* bare β-Si3N4(0001), C atom (in C4H10AlO; bonded to H, O and 2 C) of the adsorbed product of the step AlMe2(OiPr) → AlMe(OiPr)* + Me*, coverage 0.67 per nm²: r2SCAN ΔSCF on r2SCAN+rVV10 geometries (remark: not checked against measurements; the surface is metastable, as it has a lower form; the product may have lower forms) C 1s XPS chemical shift vs. C bonded to H, O and 2 C in gaseous dimethylaluminium isopropoxide 0.63 eV, initial-state part of the C 1s shift (relative to C bonded to H, O and 2 C in gaseous AlMe2(OiPr)) 1.73 eV, ΔBE_fs(C 1s) relative to C bonded to H, O and 2 C in gas-phase AlMe2(OiPr) -1.10 eV
* SiO₂/4H-SiC (polar faces), C atom (bonded to 3 Si at 1.77 to 1.78 Å; 2.1 Å from the defect's centre; 5.9 Å into the 4H-SiC from the interface at the C face (000-1) of 4H-SiC) at a Si vacancy (charge -3; spin moment 1 μB; 3.8 Å into the 4H-SiC from the interface at the C face (000-1) of 4H-SiC) in a stack: HSE06 ΔSCF (remark: atoms' shifts narrowly missed their lab check; one small model of the interface; the mean of any spin-split line) C 1s core-level shift relative to the mean binding energy inside defect-free 4H-SiC -3.13 eV
* low-cristobalite SiO₂(101) with surface fluorine at an areal density of 4.9 nm⁻², C atom (bonded to 3 H and C; one of 2 alike) of intact adsorbed AlMe2(OiPr), at a coverage of 0.61/nm²: PBEsol ΔSCF on r2SCAN+rVV10 geometries (remark: not checked against measurements) C 1s core-level shift (CLS) referenced to the C atom with 3 H and one C as neighbors in an isolated AlMe2(OiPr) molecule 0.80 eV
* clean monoclinic ZrO₂(1̄11) surface, C atom (bonded to 3 H and C; one of 3 alike) of intact adsorbed dicobalt hexacarbonyl tert-butylacetylene, at a coverage of 0.75/nm²: HSE06 ΔSCF on r2SCAN+rVV10 geometries (remark: not checked against measurements; at best metastable, as a reacted form is lower) core-level C 1s binding-energy shift (relative to C bonded to 3 H and C in gaseous CCTBA) -1.09 eV
* clean Si(100)-p(2×2) with buckled dimers, C atom (in C12H29N3Ta; bonded to 3 H and C; 4.4 Å above the adsorbate-free surface's top heavy atom; one of 5 alike) of reacted Ta(NtBu)(NEt2)3 (split into C12H29N3Ta (on Si) and C4H10N (on Si)), at a coverage of 0.42/nm²: PBEsol ΔSCF on r2SCAN+rVV10 geometries (remark: not checked against measurements; other products may be lower) core-level C 1s binding-energy shift (relative to C bonded to 3 H and C in gaseous Ta(NtBu)(NEt2)3, a weighted mean over 9 such atoms) 0.62 eV
* hydroxylated (1̄11) face of monoclinic-phase HfO₂ bearing 2.3 terminal and 2.3 bridging OH groups per square nanometer, C atom (bonded to 3 H and B, and to Hf of the surface) of intact adsorbed BMe3, at a coverage of 0.76/nm²: PBEsol ΔSCF on r2SCAN+rVV10 geometries (remark: not checked against measurements) core-level C 1s binding-energy shift (relative to C bonded to 3 H and B in gaseous BMe3) -1.78 eV
* pristine am-Al₂O₃ surface, C atom (bonded to 3 H and Al, and to Al of the surface) of intact adsorbed AlMe3, at a coverage of 0.90/nm²: r2SCAN ΔSCF on r2SCAN+rVV10 geometries (remark: not checked against measurements; one small patch, and a learned potential made the glass; at best metastable, as a reacted form is lower) C 1s photoelectron binding-energy shift ΔEb, taking C bonded to 3 H and Al in gaseous (CH3)3Al as zero 0.48 eV, initial-state term of the carbon 1s core-level shift (CLS), taking carbon bonded to 3 H and Al in an isolated Al(CH₃)₃ molecule as zero 1.36 eV, final-state effect on the carbon 1s binding-energy shift relative to carbon bonded to 3 H and Al in gas-phase TMA -0.88 eV
* pristine am-InGaZnO₄ surface, C atom (bonded to H and 2 C, and to Zn of the surface; one of 2 alike) of adsorbed InCp (with a ligand detached from its metal), at a coverage of 0.86/nm²: PBEsol ΔSCF on r2SCAN+rVV10 geometries (remark: not checked against measurements; one small patch, and a learned potential made the glass; partly dissociated, with a bond stretched by over 18%) core-level C 1s binding-energy shift (relative to C bonded to H, 2 C and In in gaseous InCp) 0.01 eV
* clean Ge(100)-p(2×2) with buckled dimers, C atom (bonded to 3 F and C) of intact adsorbed CF3COOH, at a coverage of 0.78/nm²: r2SCAN ΔSCF on r2SCAN+rVV10 geometries (remark: not checked against measurements; less sure, as electrons probably drifted into a level that the hole pulls down) chemical shift ΔEb of the carbon 1s binding energy relative to carbon bonded to 3 fluorine atoms and to carbon in CF₃COOH vapour -2.93 eV, ΔBE_final-state(C 1s) vs. C bonded to 3 F and C in CF₃COOH(g) -2.03 eV
* Ru(0001) with 1 ML of H in fcc sites, C atom (in C10H31N5Ta, which has no bond to the surface; bonded to 3 H and N; one of 10 alike) of reacted Ta(NMe2)5 (turned into C10H31N5Ta (with H from the slab, with no bond to the surface)), at a coverage of 0.99/nm²: r2SCAN ΔSCF on r2SCAN+rVV10 geometries (remark: not checked against measurements; other products may be lower; the hole is probably overscreened in this small cell; a charge-transfer final state, so the main line may lie higher) C 1s binding energy plus the adsorbate-free surface's work function, minus the 1s binding energy of C bonded to 3 H and N in gas-phase Ta(NMe2)5 1.01 eV
* bare Cu(111), C atom (bonded to 2 H and 2 C; one of 2 alike) of intact adsorbed BuOH, coverage 1.14 per nm²: RPBE ΔSCF on r2SCAN+rVV10 geometries (remark: not checked against measurements; the hole is probably overscreened in this small cell) core-level C 1s binding-energy shift (relative to C bonded to 2 H and 2 C in gaseous BuOH, a mean over 2 such atoms, after adding the adsorbate-free surface's work function) -0.93 eV
* La₂O₃(0001) (hexagonal phase, clean surface), C atom (bonded to H, O and 2 C) of intact adsorbed iPrOH, at a coverage of 0.83/nm²: PBEsol ΔSCF on r2SCAN+rVV10 geometries (remark: not checked against measurements; a little less sure, as it converged slowly) C 1s CLS vs. gaseous iPrOH (C bonded to H, O and 2 C) -1.22 eV
* gaseous cyclopentadiene (CpH), C atom (bonded to 2 H and 2 C), isolated molecular species: all-electron r2SCAN ΔSCF on r2SCAN+rVV10 geometries C 1s chemical shift referenced to the carbon atom bonded to 4 H in the free CH₄ molecule 0.09 eV
* clean Rh(111) surface, C atom (in CH2O; bonded to 2 H and O, and to Rh of the surface) of the adsorbed product of the step OMe* → H2C=O* + H* (earlier: OMe is adsorbed alone), at a coverage of 1.01/nm²: r2SCAN ΔSCF on r2SCAN+rVV10 geometries (remark: not checked against measurements; the product may have lower forms) core-level C 1s binding-energy shift (relative to C bonded to 3 H and O in gaseous MeOH, after adding the adsorbate-free surface's work function) -2.94 eV, initial-state part of the C 1s shift (relative to C bonded to 3 H and O in gaseous MeOH, after adding the adsorbate-free surface's work function) 1.25 eV, final-state (screening) part of the C 1s shift (relative to C bonded to 3 H and O in gaseous MeOH, after adding the adsorbate-free surface's work function) -4.19 eV
* bare GaN (101̄0) substrate, C atom (bonded to O and Co) of intact adsorbed CoCp(CO)2, at a coverage of 1.01/nm²: r2SCAN ΔSCF on r2SCAN+rVV10 geometries (remark: not checked against measurements; less sure, as electrons probably drifted into a level that the hole pulls down) core-level C 1s binding-energy shift (relative to C bonded to O and Co in gaseous CoCp(CO)2) -0.91 eV, final-state (screening) part of the C 1s shift (relative to C bonded to O and Co in gaseous CoCp(CO)2) -1.92 eV
* clean (010) face of orthorhombic NiSi (Pnma, shortest axis b), C atom (bonded to 2 H, O and C; one of 4 alike) of intact adsorbed Si(OEt)4, at a coverage of 0.44/nm²: PBEsol ΔSCF on r2SCAN+rVV10 geometries (remark: not checked against measurements; the thin slab distorts; the surface is metastable, as it has a lower form) core-level C 1s binding-energy shift (relative to C bonded to 2 H, O and C in gaseous Si(OEt)4, after adding the adsorbate-free surface's work function) -0.04 eV